HISS run on interstitial O in amorphous Ga-Zn oxide (Ga:Zn = 5:1), at a site where it rests at charge 0 as a peroxide ion, with O bonded to Ga at 1.90 Å, Ga at 2.23 Å, Zn at 2.36 Å, and O bonded to Ga at 1.96 Å, Ga at 2.08 Å (remark: a learned potential made the glass; not checked against measurements, and a related check on crystals missed; one site in one model) finished: (0/2-) defect level below the bottom of the conduction band = 2.27 eV, (0/2-) defect level above the top of the valence band = 2.37 eV
HSE run on Al2O3/GaSb(001) stack (Ga-terminated substrate), Al atom (bonded to 4 O at 1.71 to 1.81 Å; 1.9 Å into the amorphous Al2O3 from the interface) in a stack (remark: one small model of the interface) finished: net charge on Al from ground-state IAO population analysis = 1.35 e
r²SCAN run on an interstitial O2 molecule in amorphous In-Ga-Zn oxide (In:Ga:Zn = 1:1:4), at a site beside a void where it rests at charge 0 as a triplet O2 molecule, with O bonded to no metal, and O bonded to Zn at 2.30 Å, Fermi level at the conduction band minimum, against O2 gas (remark: a learned potential made the glass; not checked against measurements, and a related check on crystals missed; without dispersion; one site in one model) finished: formation energy of the defect in the -1 charge state = 0.31 eV
optB88-vdW//rev-vdW-DF2 run on Ru(acac)2(CO) adsorbed on Ru(10-11), acac: acetylacetonate (remark: the same calculation in rev-vdW-DF2 missed its lab check; some starts fell apart, so it may be short-lived) finished: reaction energy to form it from solid ruthenium and gaseous CH4, H2O and H2 = 8.00 eV
r2SCAN+rVV10 run on Pd_6/TiN(100) (clean surface), unreacted adsorbed state (remark: this method missed its lab check; a larger cell may hold a lower, longer shape) finished: energy of the heaped or upright form less the flat-lying form = -0.22 eV
HSE06 on r2SCAN geometries run on a-InGaZnO (In:Ga:Zn = 4:1:1), In atom (bonded to 6 O; to 5 O without the defect; 2.72 Å from the defect) at an O vacancy (charge +2; the missing O was bonded to 4 In; nearest metals In at 2.2 Å, In at 2.2 Å, In at 2.7 Å, In at 3.4 Å and In at 3.7 Å) (remark: such values missed their lab check, which had only other elements; a learned potential made the glass; includes a lasting rearrangement of the glass; the sign means little, as η is near 1) finished: ¹¹⁵In quadrupole coupling C_Q (eQV_zz/h) = 346 MHz
GGA-PBEsol run on indium gallium zinc oxide (No. 160), Fe_Ga, ordered structure, neutral charge state, 5 unpaired electrons finished: minimum principal value of the onsite force-constant tensor Φii of the iron atom = 13.7 eV/Å², on-site IFC of Fe (intermediate axis) = 18.0 eV/Å², largest eigenvalue of the on-site force-constant matrix of Fe = 18.0 eV/Å²
r2SCAN+rVV10 run on M-phase (P21/c) Hf0.5Zr0.5O2 (111) film with 5 layers of metal ions and vacuum on both sides, hafnium planes alternating with zirconium planes, each surface carrying 4 NH in place of 4 O per 49 Å² cell (remark: not checked against measurements; sensitive to the arrangement of H; the k-mesh can miss a band edge) finished: ionisation potential referenced to the higher of the two faces' vacuum levels = 5.11 eV, ionization energy of the surface with the lower vacuum level = 5.08 eV, EEA on the high-vacuum-level side of the film = 1.34 eV, depth of the conduction band minimum below the lower of the two surface vacuum levels = 1.31 eV, calculated E_gap (counting any surface states) = 3.8 eV
rev-vdW-DF2//r2SCAN+rVV10 run on TiCl4 adsorbed on hydroxylated α-Al2O3(0001) with 15.3 × 10¹⁴ bridging OH per cm², molecular adsorption, coverage 0.73 nm⁻² (remark: not checked against measurements) finished: E_ads (negative for stable adsorption) = -1.08 eV
r²SCAN run on amorphous Ga-Zn-O with Ga:Zn = 2:1, O atom (bonded to 3 Ga at 1.88 to 1.92 Å), sample 2, generated by quenching, no defect introduced (remark: such values missed their lab check; a learned potential made the glass) finished: ¹⁷O quadrupole coupling constant (C_Q) = 6.18 MHz, EFG tensor asymmetry = 0.41
ωB97M-V//r2SCAN+rVV10 run on amorphous SiO2 film surface with an areal OH density of 4.1/nm², reaction O-[C3H9Si]* + HfCp(OMe)3 → O-Hf(C5H5)(OMe)2* + [C3H9Si]OMe (HfCp(OMe)3 = (cyclopentadienyl)trimethoxohafnium) at a full inhibitor layer of (dimethylamino)trimethylsilane (bound by SiMe3(NMe2) + H* → SiC3H9* + C2H7N; 2.8 per nm²), less one molecule per cell,, 1.45 nm² supercell (remark: not checked against measurements; one patch of a glass that a learned potential made; the separated products may be too high; the slab has a lower form) finished: energy of the separated products relative to the separated reactants = -0.22 eV
PBE0-D3(BJ)//ωB97X-D3(BJ) run on gaseous NiHF, name: fluorohydridonickel (remark: not checked against measurements; not a one-electron transition, so may not be a spectrum's first strong band) finished: ionization energy without geometry relaxation = 11.49 eV